DFT results

YAgAl4Ge2 in R-3m was studied in DFT (r2SCAN), where its colour CIELAB (L*) equals 78, its colour CIELAB (a*) equals -4, its colour CIELAB (b*) equals 0.00 and its colour CIELAB (C*) equals 4.
Cu8AlSi2 in #71 was studied in DFT (r2SCAN), where its formation energy equals -0.08 eV per atom.
Within r2SCAN+rVV10, Ba4Fe3Se10 in #14 is found to have a distance to the next valence band of its spin of 0.00 eV.
Within r2SCAN+rVV10, CsLa2CuS4 in #63 is found to have a quadrupole coupling size (La) of 8.52 MHz, a highest NQR line (La) of 1.83 MHz, a field gradient Vzz (Cu) of -2.03 ×10²¹ V/m², a field gradient's asymmetry (Cu) of 0.01, a quadrupole coupling size (Cu) of 10.8 MHz and a highest NQR line (Cu) of 5.40 MHz.
Pd6Cu5Au in Cmmm was studied in DFT (r2SCAN), where its interband ε2 (3 eV) equals 9.8 and its interband ε2 (5 eV) equals 5.4.
EuGa4 in #139 was studied in DFT (r2SCAN), where its wavelength (dip in reflectance) equals 650 nm and its reflectance (dip in reflectance) equals 57 %.
Within DFT (r2SCAN), Gd2Cu2Cd in #127 is found to have a mean Bader basin volume (Gd) of 19.1 Å³, a mean Bader basin volume (Cu) of 20.9 Å³ and a mean Bader basin volume (Cd) of 27.5 Å³.
V3Br8 in #166 was studied in r2SCAN+U+rVV10, where its electrons per atom (filled shells, V 3d) equals 3.6, its band centre from the Fermi level (filled shells, V 3d) equals -2.14 eV, its electrons per atom (filled shells, Br 4p) equals 5.4 and its band centre from the Fermi level (filled shells, Br 4p) equals -3.30 eV.